Task: estimate the DFT-LDA result for an uncharged 180° domain wall in an SnS-type monolayer of SiS (started between two rows, two walls per 10 cells) (remark: not checked against measurements; the wall may be at a saddle, and functionals differ widely).
Answer: domain wall energy (negative if stripe domains are favored) 212.11 meV/Å, domain wall thickness from the maximum gradient between adjacent rows 3.8 Å and maximum polar displacement between domain walls normalized to the single-domain value 1.02

Q: What does r2SCAN+rVV10 give for an uncharged 180° domain wall in an SnS-type monolayer of SnGeTe2 (Ge and Te above, Sn and Te below) (started on a row with an upper metal, two walls per 6 cells) (remark: not checked against measurements; the wall may be at a saddle, and functionals differ widely)?
A: The domain wall energy (negative if stripe domains are favored) is 57.86 meV/Å and the maximum polar displacement between domain walls normalized to the single-domain value is 0.93.

Q: What does DFT-LDA give for an uncharged 180° domain wall in an SnS-type monolayer of PbGeS2 (Ge and S above, Pb and S below) (started between two rows, two walls per 10 cells) (remark: not checked against measurements; the wall may be at a saddle, and functionals differ widely)?
A: The domain wall energy (negative if stripe domains are favored) is 40.78 meV/Å, the domain wall thickness from the maximum gradient between adjacent rows is 4.0 Å and the maximum polar displacement between domain walls normalized to the single-domain value is 1.02.

Task: estimate the GGA-PBEsol result for an uncharged 180° domain wall in an SnS-type monolayer of Sn2SeTe (Sn and Se above, Sn and Te below) (started on a row with a lower metal, two walls per 6 cells) (remark: not checked against measurements; the wall may be at a saddle, and functionals differ widely).
Answer: domain wall energy (negative if stripe domains are favored) 7.99 meV/Å and maximum polar displacement between domain walls normalized to the single-domain value 0.62

Q: What does GGA-PBEsol give for NbOI2-type NbOF2 monolayer, uncharged 180° domain wall (started within a pair of chains, two walls per 2 cells) (remark: not checked against measurements; the wall may be at a saddle, and functionals differ widely)?
A: The domain wall energy (negative if stripe domains are favored) is -1.79 meV/Å and the maximum polar displacement between domain walls normalized to the single-domain value is 1.09.

Task: estimate the r2SCAN+rVV10 result for an uncharged 180° domain wall in an SnS-type monolayer of Sn2SSe (Sn and S above, Sn and Se below) (started between two rows, two walls per 10 cells) (remark: not checked against measurements; the wall may be at a saddle, and functionals differ widely).
Answer: domain wall energy (negative if stripe domains are favored) 55.93 meV/Å, domain wall thickness from the maximum gradient between adjacent rows 5.1 Å and maximum polar displacement between domain walls normalized to the single-domain value 1

Q: What does r2SCAN+rVV10 give for an uncharged 180° domain wall in an SnS-type monolayer of Pb2STe (Pb and S above, Pb and Te below) (started on a row with a lower metal, two walls per 10 cells) (remark: not checked against measurements; the wall may be at a saddle, and functionals differ widely)?
A: The domain wall energy (negative if stripe domains are favored) is 19.80 meV/Å, the domain wall thickness from the maximum gradient between adjacent rows is 4.9 Å and the maximum polar displacement between domain walls normalized to the single-domain value is 0.99.

Q: What does DFT-LDA give for an uncharged 180° domain wall in an SnS-type monolayer of SnGeS2 (Ge and S above, Sn and S below) (10-cell periodic supercell containing two walls, started on an upper-metal row) (remark: not checked against measurements; the wall may be at a saddle, and functionals differ widely)?
A: The domain wall energy (negative if stripe domains are favored) is 43.40 meV/Å, the domain wall thickness from the maximum gradient between adjacent rows is 6.7 Å and the maximum polar displacement between domain walls normalized to the single-domain value is 1.